| compound | space group | case | functional | remark | Fermi contact term for ⁶⁹Ga [MHz] | ⁶⁹Ga anisotropic hyperfine parameter b (A∥ = a + 2b) [MHz] |
|---|---|---|---|---|---|---|
| wurtzite GaN | P63mc | Ca on Ga's site next to In on Ga's site, charge +1, spin 1, about Cs symmetry, nucleus: Ga with 4 N at 1.93 to 1.96 Å, 1.96 Å from the atom with the most spin, mean of 2 alike | r2SCAN on HSE06 geometries | the isotropic part lacks core polarization; in a test radical the isotropic part was over 25% off the all-electron value | -44.8 | 1.27 |